DFT results

| crystal | space group | case | functional | remark | result |
|---|---|---|---|---|---|
| monoclinic HfO₂ | - | C substituting for O neighboring W substituting for Hf, charge 0, at a 3-fold site of O, C1 symmetry, atom: the defect's C, with 1 W, 2 Hf and 4 O as neighbours | r2SCAN meta-GGA | - | single-atom spring constant k_max along the stiffest direction with all other atoms clamped 52.3 eV/Å²; self-force constant along the middle principal axis with the rest of the lattice frozen 15.2 eV/Å²; on-site force constant along the softest direction (all other atoms fixed) 5.76 eV/Å² |
| LiGe | I4₁/amd | r2SCAN lattice parameters and atomic positions | DFT (PBEsol) | - | ρ₀λ product along a (constant mean free path approximation) 17.1 ×10⁻¹⁶ Ω m²; ρ₀λ product along c (constant mean free path approximation) 20.3 ×10⁻¹⁶ Ω m²; constant-mean-free-path ρλ (harmonic mean over the three principal axes) 18.0 ×10⁻¹⁶ Ω m² |
| MnP-type PdSi | Pnma | (011) single crystal, in-plane transport perpendicular to [100], fully diffuse surface scattering (p = 0) | r2SCAN + a Boltzmann size-effect model | not checked against measurements; its bulk resistivity comes from a calculation that missed its lab check | resistivity at 295 K for a film thickness of 5 nm 35.5 micro-ohm cm; resistivity at 295 K for a film thickness of 10 nm 25.8 micro-ohm cm; resistivity at 295 K for a film thickness of 20 nm 21.0 micro-ohm cm |
| hydrolytic cleavage of the silicon–oxygen bond of the SiO₂ model compound Si(OSiH₃)₂F-OSiH₃ facilitated by aqueous H₃PO₄ | - | associative attack at 1 molar etchant, with 3 more water molecules included explicitly | PBE0-D3(BJ)/SMD//B3LYP-D4 | this method missed its lab check; the change with temperature is unreliable | lg(k/s⁻¹) per bond from Eyring theory at 80 °C and c(etchant) = 1 mol/L 1.7; lg(k/s⁻¹) per bond from Eyring theory at 160 °C and c(etchant) = 1 mol/L 1.7 |
| Ru(0001), with a quarter layer of O in hcp hollows (2×2) | - | Cl atom (bonded to Mo; one of 2 alike) of intact adsorbed MoOCl4, coverage 0.99 per nm² | RPBE ΔSCF on r2SCAN+rVV10 geometries | not checked against measurements; at best metastable, as a reacted form is lower | Cl 2p3/2 core-electron binding energy shift (ΔCEBE) relative to Cl bound to Mo in an isolated MoOCl₄ molecule once the adsorbate-free substrate's work function is added -3.06 eV |
| amorphous Si3N4 with 4.3 NH2 and 4.3 NH per nm² | - | reaction N-H* + Hf(MeCp)2Me(OMe) → N-Hf(MeCp)2(OMe)* + CH4 (Hf(MeCp)2Me(OMe) = methoxo(methyl)bis(methylcyclopentadienyl)hafnium), 1.16 nm² cell | ωB97M-V//r2SCAN+rVV10 | not checked against measurements; its edge-sharing tetrahedra may be unusually reactive; one patch of a glass that a learned potential made; the slab has a lower form | ΔEr for forming the adsorbed products from the non-interacting reactants -2.29 eV; overall energy change of reaction from isolated reactants to isolated products -2.10 eV; E_des of the gaseous product 0.19 eV |
| Fe interstitial within a freestanding 2H-WSe₂ monolayer | - | - | HSE06 hybrid DFT | the same atoms are lower as another defect; a hybrid suits the metal reservoir poorly; not checked against measurements | neutral-state formation energy with body-centred cubic iron as the reference phase 3.94 eV |
| bare Cu(111) slab | - | N atom (in C2H6N; bonded to 2 C, and to 2 Cu of the surface) of the adsorbed product of the step SiMe3* → SiMe2* + Me* (earlier: SiMe3(NMe2) dissociates at its bond to NMe2), adsorbed at a surface density of 1.14 × 10¹⁴ per cm² | r2SCAN on r2SCAN+rVV10 geometries | the product may have lower forms | Bader effective charge of nitrogen in the ground state -1.15 e; Bader atomic charge q(N) in the core-hole final state, hole charge counted -1.15 e; change in adsorbate Bader electron population from the ground state to the core-hole state (overestimates electron transfer) 0.67 |
| Ag₂ScAl | Fm3̄m | - | TASK | not checked against measurements | combined area of the spin-up and spin-down Fermi surfaces 21.9 Å⁻²; vF (Fermi-surface average) 7.34 ×10⁵ m/s; Fermi-level DOS per atom 0.364 states/(eV atom) |
| electron ionization of gaseous InH₂(AsH₃) with neutral loss of InH₂ to leave AsH₃⁺ and 2 free electrons | - | - | CCSD(T)//ωB97X-D3(BJ) | not checked against measurements | 0 K thermochemical threshold energy 9.94 eV |
| gaseous InH2Ph⁺ | - | doublet, cation of: dihydrido(phenyl)indium | ωB97X-D3(BJ) | - | zero-point vibrational energy 2.764 eV |
| random wurtzite Ga0.917In0.083N alloy | - | - | r2SCAN meta-GGA | - | cell parameter a 3.214 angstrom; lattice constant c 5.227 Å; average gallium-nitrogen bond length 1.953 angstrom; average indium-nitrogen bond length 2.118 angstrom |
| MgO | Fm-3m | interstitial Cu | r2SCAN meta-GGA | - | net atomic charge of Cu from Bader analysis, defect charge state +2 0.78 e; net atomic charge of Cu from Bader analysis, defect charge state +1 0.36 e |
| (2×1)-reconstructed Si(100) surface with each dimer atom capped by one H | - | Mg atom (in C5H5Mg; bonded to 5 C, and to Si of the surface) of the adsorbed product of the step Si-H* + MgCp2 → Si-Mg(C5H5)* + CpH, adsorbed at a surface density of 0.85 × 10¹⁴ per cm² | HSE06 ΔSCF on r2SCAN+rVV10 geometries | its lab check passed, but had no case like this; its calibration, in a metal, may not carry over; the product may have lower forms | Mg 2p3/2 binding energy (referenced to the vacuum level of the adsorbate-free surface, calibrated to one measured line) 55.41 eV |
| CH₂C(C)NCHC adsorbed on the Ni(111) surface | - | - | RPBE//rev-vdW-DF2 | the same calculation in rev-vdW-DF2 missed its lab check | formation energy relative to CH₄(g), NH₃(g) and H₂(g) 9.06 eV |
| splitting of a free RuF(CO) molecule into neutral Ru(CO) and F fragments | - | - | CCSD(T)//ωB97X-D3(BJ) | not checked against measurements | energy required to break the bond at T = 0 K 4.40 eV |
| L12 Mg₃In | Pm3̄m | - | PBEsol + Boltzmann transport with electron-phonon scattering | the same calculation in r2SCAN missed its lab check | phonon contribution to the electrical resistivity at 295 K 5.87 micro-ohm cm; λ_mfp at 295 K, from ρλ/ρe-ph 15.4 nm |
| Cu2O(100) with 5.6 bridging OH per nm² (a model of copper's native oxide) | - | H2 adsorbed on a full inhibitor layer of ethanol (bound by EtOH + OH* → C2H5O* + H2O; 5.6 per nm²), 1.43 nm² cell | HSE06-D3(BJ)//r2SCAN+rVV10 | r2SCAN+rVV10 missed its lab check on layers' densities and losses | molecular adsorption energy, E(surface + molecule) − E(surface) − E(molecule) -0.06 eV |
| low-density a-InGaZnO₄ (ρ = 5.24 g/cm³) | - | O atom (bonded to 3 In and 1 Zn; 3.45 Å from the defect) at interstitial H (charge -1; as a hydroxyl; nearest metals Ga at 2.6 Å, In at 2.7 Å, In at 2.7 Å, In at 2.9 Å and Zn at 3.0 Å) | r2SCAN meta-GGA | not checked against measurements; a learned potential made the glass; metals trap two of the electrons, and in HSE06 such forms are almost never as stable as charge +1; includes a lasting rearrangement of the glass; without the cell's charged background, about 0.2 eV higher per unit of positive charge; with the core hole its sign may differ | ΔEB(O 1s, initial state) with respect to the pristine-film O average 0.12 eV; O 1s binding energy shift in the initial-state approximation, relative to the same atom without the defect -0.11 eV |
| W native oxide, modeled as a-WO₃ with 4.1 OH/nm² | - | reaction O-H* + MoO2Cl2 → O-MoO2Cl* + HCl at a full inhibitor layer of butanethiol (bound by BuSH + OH* → C4H9S* + H2O; 4.1 per nm²), less one molecule per cell,, cell footprint 1.46 nm², gas pressure set to 10 Pa | transition-state theory on rev-vdW-DF2//r2SCAN+rVV10 | not checked against measurements; one patch of a glass that a learned potential made; with estimated vibrations | log10 of the surface reaction rate constant relative to the adsorbed state, k in s⁻¹, T = 400 °C 4.4 |
| wurtzite ZnO(0001) with a bridging hydroxyl coverage of 5.6 OH/nm² | - | reaction O-InMe2* + H2O → O-InMe(OH)* + CH4 (co-reactant's ligand exchange; following O-H* + InMe3 → O-InMe2* + CH4; the grafted In is bonded to one O and one OH of the surface), 1.08 nm² supercell | transition-state theory on ωB97M-V//r2SCAN+rVV10 | r2SCAN+rVV10 missed its lab check on barriers; the polar slab has an unscreened field | log10 k (s⁻¹) for barrier crossing from the adsorbed state, 400 °C 3.9 |
| crystalline HfF₄ | C2/c | etch reaction HfF4(s) + CO(g) → HfF4(CO)(g) | RPBE//r2SCAN+rVV10 | only r2SCAN+rVV10 has a lab check's verdict | ΔE_overall per atom removed 0.37 eV |
| the gas-phase dissociative electron attachment e⁻ + MoCl2(OH) → MoCl2⁻ + OH | - | - | CCSD(T)//ωB97X-D3(BJ) | not checked against measurements | 0 K thermochemical threshold energy 1.85 eV |
| wurtzite BeO | P63mc | B on Be's site, charge +1, no free-carrier scattering, 1e20 defects/cm³, averaged over directions | PBEsol (partly with r2SCAN force constants) + T-matrix and Boltzmann transport | the same calculation in r2SCAN missed its lab check on dopants that give free carriers; the defect's scattering is probably a little low | lattice thermal conductivity κL at 300 K for a boundary mean free path of 20 nm 49.3 W/mK; lattice thermal conductivity κL at 300 K for a boundary mean free path of 100 nm 122 W/mK; lattice thermal conductivity κL at 300 K for a boundary mean free path of 1000 nm 217 W/mK |
| gas-phase dissociation CuCp(N2) → Cu(N2) + Cp | - | - | B2GP-PLYP-D3(BJ)//ωB97X-D3(BJ) | not checked against measurements; a ligand is only loosely held, with no true bond | energy required to break the bond at T = 0 K 3.57 eV |
| diamond-cubic Ge | - | substitutional S impurity, total magnetization (μB): 1 for q = +1, 0 for q = 0 | DD-r2SCAN | it has rearranged away from the named sites; such values missed their lab check | photon energy of vertical emission on electron capture at charge +1, if radiative 0.23 eV; E_opt (vertical), hole photoionization to the valence band from charge +1 0.48 eV |
| gas-phase dissociative electron attachment e⁻ + SeHMe → SeMe + H⁻ | - | - | B2GP-PLYP-D3(BJ)//ωB97X-D3(BJ) | not checked against measurements | 0 K thermochemical threshold energy 2.56 eV |
| rhombohedral-stacked MoS₂ bilayer in the AbA BcB configuration | - | at 1 GPa vertical pressure, sites listed from the bottom up, capitals for anions | rev-vdW-DF2 with spin-orbit coupling | not checked against measurements | splitting between the two highest valence bands at K 85 meV; ⟨φ⟩_top − ⟨φ⟩_bottom (layer averages of the electrostatic potential at the atoms) -75.3 mV |
| gas-phase EI fragmentation ReCl₅ + e⁻ → [ReCl₄]⁺ + Cl + 2e⁻ | - | - | B2GP-PLYP-D3(BJ)//ωB97X-D3(BJ) | not checked against measurements | 0 K thermochemical threshold energy 10.86 eV |
| Pca2₁ HfO₂ with 18.8% Ce on the cation sites | - | fully relaxed Hf₂₆Ce₆O₆₄ supercell, one special quasi-random structure | DFT-LDA | not checked against measurements | tr(ε∞)/3 5.68 |
| tetragonal P42/nmc Hf₀.₅Zr₀.₅O₂ with Y substituting 6.25% of the cation sites and charge-compensating vacancies on 1.56% of the O sites | - | epitaxially strained to the (001) plane of the polar phase at -3% biaxial strain, in its own lowest-energy orientation, single Hf₁₅Zr₁₅Y₂O₆₃ SQS | r2SCAN+rVV10 | not checked against measurements | shortest axis of the pseudocubic unit cell 4.903 angstrom; intermediate edge length of the pseudocubic cell 5.104 angstrom; longest pseudocubic lattice constant 5.220 angstrom |
| Y–Ti co-doped polar o-phase Hf₀.₅Zr₀.₅O₂ (Pca2_1) with Y on 6.25% and Ti on 3.12% of cation sites, compensated by vacancies on 1.56% of O sites | - | zero stress, single Zr₁₅Hf₁₄Y₂TiO₆₃ SQS cell, homogeneous polarization switching with polar and spacer layers interchanged | r2SCAN meta-GGA | not checked against measurements | polarisation switching barrier 34.5 meV per formula unit; energy of the switched state relative to the initial state, with the dopant sites unchanged 7.8 meV per formula unit; Psp (half the switching charge along c) 46.5 μC/cm² |